optB88-vdW//rev-vdW-DF2 predicts that SiCl4(ads) → SiCl3(ads) + Cl(ads) on Si-terminated NiSi2(111) (remark: the same calculation in rev-vdW-DF2 missed its lab check) has a transition-state energy relative to the adsorbed reactant of 0.62 eV and a transition-state energy relative to the gas-phase reactant of 0.10 eV. r2SCAN+rVV10 predicts that a (0001)-cut slab of B4 (wurtzite, P63mc) AlN with 4 cationic layers and vacuum on both sides ((2×2) cell, OH⁻(ads) on the (+) face, H⁺(ads) on the (−) face, 3 of each per 33 Å²) (remark: not checked against measurements; sensitive to the arrangement of H) has a ΔE_vac (P+ surface minus P− surface) of 1.23 eV. r2SCAN meta-GGA gives the Σ19 (532)[-111] symmetric tilt grain boundary in diamond-cubic Si (remark: not checked against measurements) a work of separation (W_sep) of 2.46 J/m². r2SCAN meta-GGA gives Hf,C-codoped wurtzite AlN with 2.08% of the cation sites occupied by Hf and 2.08% of the anion sites by C (stress-free, Al47HfCN47 SQS supercell, one configuration, monodomain) (remark: not checked against measurements) a piezoelectric tensor component e33 of 1.70 C/m2, a piezoelectric tensor component e31 of -0.62 C/m2, a piezoelectric tensor component e15 of -0.28 C/m2 and a piezoelectric modulus e31,f of a laterally clamped film of -1.11 C/m2. r2SCAN on HSE06 geometries gives a vacant O site (Va(O)) in monoclinic ZrO2 (P21/c) (charge -1, spin 1/2, on the O site with 4 Zr at a mean 2.21 Å, about C1 symmetry, nucleus: Zr with 6 O at 2.10 to 2.29 Å, with the most spin) (remark: hardly checked against measurements for such a metal; much of the isotropic part may be the PAW potential's error; the isotropic part is numerically unsure by about 3 MHz; the orbital term is left out, and may be large; the isotropic part lacks core polarization; in a test radical the isotropic part was over 25% off the all-electron value) a ⁹¹Zr Fermi contact term A_iso of 24.0 MHz. ωB97M(2)//PBE0-D3(BJ) gives the gas-phase reaction BiH2(hmds) → BiH2 + hmds (hmds: bis(trimethylsilyl)amido) (remark: not checked against measurements) a BDE at 298 K of 249.1 kJ/mol. DD-RSH-CAM gives Y incorporated on the In sublattice (Y(In)) in ordered In0.125Al0.875N (Cm) (chemically ordered alloy) a spectral width of the emission at T = 300 K (e⁻ capture, initial q = +1) of 0.61 eV. LDA on r2SCAN geometries gives the γ-line for a rigid shift of 1/2[110] on the (001) plane of BN (F-43m) (interplanar spacing 0.90 Å at the slip plane) (remark: not checked against measurements) an unstable stacking fault energy γ_usf with relaxation only normal to the slip plane of 14229 mJ/m². HISS gives an O dangling bond (backed by one Ge) near the interface of GeO2 on Ge(001) (5.0 Å into the amorphous GeO2 from interface 2, total charge 0, reaction: O-H → bare O + H on a nearby anion) (remark: one path at one site in one model; not checked against measurements) an Ea,fwd of 2.17 eV, a backward barrier of 0.22 eV and a reaction energy, ΔE of 1.95 eV. r2SCAN meta-GGA predicts that an O atom (bonded to 4 In; 2.72 Å from the defect) at an O vacancy holding one H (charge -1; as H on metal; the missing O was bonded to 3 In; nearest metals In at 2.0 Å, In at 2.6 Å, In at 2.9 Å, Zn at 3.1 Å and In at 3.6 Å) in low-density amorphous InGaZnO4 (4.75 g/cm³) (remark: such values missed their lab check; a learned potential made the glass; metals trap two of the electrons, and in HSE06 such forms are almost never as stable as charge +1) has a C_Q (e²qQ/h) of ¹⁷O of -2.33 MHz and an electric field gradient asymmetry parameter of 0.65. r2SCAN meta-GGA predicts that an O atom (bonded to 3 In; 2.54 Å from the defect) at an O vacancy holding one H (charge -1; as H on metal; the missing O was bonded to 4 In; nearest metals Ga at 1.6 Å, In at 2.2 Å, In at 2.3 Å, In at 2.6 Å and In at 3.7 Å) in amorphous In-Ga oxide (In:Ga = 3:1) (remark: such values missed their lab check; a learned potential made the glass; it may ionize in a larger cell; metals trap two of the electrons, and in HSE06 such forms are almost never as stable as charge +1) has a C_Q (e²qQ/h) of ¹⁷O of 4.87 MHz and an electric field gradient asymmetry parameter of 0.27. rev-vdW-DF2 predicts that an ordered monolayer of the alcohol C18H38O (R-OH → RO* + H*, R = octadecyl, H* on a surface anion) on clean monoclinic WO3(001) (molecules packed at 1.84 per nm², 1 to a cell) (remark: this kind of calculation missed its lab check; such tilts were far too large; protons moved, so the layer isn't quite the equation's product) has a cant angle of the chains from the surface normal of 71 °. ωB97M-V/SMD//B3LYP-D4 predicts that aqueous hydrolysis of the Si–O bond in the Ga silicate model cluster Si(OH)3-OGa(OH)2(H2O) with the assistance of H3PO4 (plus 3 explicit H2O, etchant conc. 1 M, proceeding associatively) (remark: this method missed its lab check; the metal has fewer neighbors than in many solids, so may react far more easily than its film; the metal may hold too few waters; forms with a further bridge, which can be much lower, were left out) has a ΔE‡_elec(gas) contribution to ΔG‡ (25 °C) of 88.5 kJ/mol, a continuum solvation component of the Gibbs free energy barrier at 25 °C of -16.2 kJ/mol, a ZPE part of the Gibbs barrier (25 °C) of -1.0 kJ/mol, a thermal enthalpy term ΔH‡_therm of the Gibbs energy of activation at 25 °C of -0.7 kJ/mol and an activation entropy term −TΔS‡ at 25 °C of 1.0 kJ/mol. RPBE ΔSCF on r2SCAN+rVV10 geometries predicts that an O atom (bonded to C, and to Ru of the surface; accepting an H bond from O) of intact adsorbed acetylacetone (enol) on Ru(0001) surface with a 1/4 ML p(2×2) oxygen adlayer in hcp hollow sites (adsorbate coverage of 0.99 per nm²) (remark: not checked against measurements) has a core-level O 1s binding-energy shift (relative to O bonded to C in gaseous Hacac, after adding the adsorbate-free surface's work function) of -0.69 eV. ωB97M-V/SMD//B3LYP-D4 predicts that aqueous Si-Sn scission with HF2⁻ as the etching species (SiH3-SnH3 cluster for SiGeSn) (plus 3 explicit H2O, etchant conc. 1 M, proceeding associatively) (remark: this method missed its lab check; no saddle was found, so a constrained structure stands in for it) has a free energy of the second transition state (Si–Sn bond breaking) relative to the isolated reactants at 25 °C of 45.1 kJ/mol. DLPNO-CCSD(T)/CBS//B3LYP-D4 plus ωB97M-V/SMD solvation predicts that aqueous Si-N scission with OH⁻ as the etching species (Si(NH2)3-NHBH2 cluster for SiBN) (plus 3 explicit H2O, etchant conc. 1 M, proceeding associatively) (remark: this method missed its lab check; the change with temperature is unreliable; ωB97M-V's Si-N barriers are far below those from measured etch rates) has a log10 k (Eyring, per bond, k in s⁻¹, 80 °C, 1 M etchant) of 0.4.